First-principles data

| crystal | space group | case | theory | result |
|---|---|---|---|---|
| scandium molybdenum nitride Sc5MoN6 | C2/m, No. 12 | (0 1 0) facet, 14.0 Å slab | PET-OMat-S (machine-learned potential) | E_surf 2.1 J/m2 |
| zirconium arsenide Zr7As4 | P-1, No. 2 | P_As center (site 4 of 4), on 1 of 16 sublattice sites | r2SCAN | ΔE_sub -0.4 eV |
| cesium rubidium gold antimonide Cs3Rb2AuSb2 | R-3m, No. 166 | - | PBEsol | hole effective mass (harmonic mean over directions) 0.859 m₀; Voigt–Reuss–Hill shear modulus 7.07 GPa; VRH-averaged elastic modulus E 18.40 GPa; C11 29.08 GPa; C12 12.01 GPa; C13 4.69 GPa |
| intermetallic FePd2Au | P4/mmm, No. 123 | neutral O_i center, vs. pure elements, 32 atoms/cell | PBEsol | formation energy E_f 2.6 eV |